According to SCAN+rVV10, trigonal Sc₂GeSb₂Te₇ [P-3m1] (-1% equibiaxial strain in (0001)) has an energy relative to the unstrained structure of 1.658 meV/atom and a direction-averaged in-plane stress σip (positive for tension) of -0.811 GPa. According to rigid-ion Morse (force field), monoclinic Mg₂ZnO₃ [Cc] has a cell volume per atom of 12.0 A^3/atom. According to PET-OMat-S+D3(BJ) (machine-learned potential), rhombohedral Sr₄Te₃ [R-3m] has a lowest q = 0 optical phonon frequency ν_opt (minus sign if imaginary) of 38.57 cm^-1. According to MACE-MPA-0 (machine-learned potential), Cr2Mn3Al [P4/mmm] (-1.5% biaxial strain in the (001) plane) has an energy relative to the unstrained structure of 4.976 meV/atom and a direction-averaged in-plane stress σip (positive for tension) of -4.505 GPa. At the r2SCAN+D3(BJ) level, monoclinic In₂SiGeS₆ [Cm] shows an εs of 12.1. At the HSE06+BSE level, HfZrGe2O8 [I-4m2] (+1.6% biaxial strain in the (100) plane, other dimensions held) shows a refractive index at 589 nm including excitonic effects of 2.092. At the vdW-DF-cx level, Ta4TiN5 [P-6m2] shows a N(E) within ~0.2 eV of EF of 0.311 states/eV per atom. At the PBEsol level, monoclinic AgSr₂Br₅ [C2/c] (remark: without LO-TO splitting) shows a maximum zone-center phonon frequency (no LO-TO splitting) of 147 cm^-1.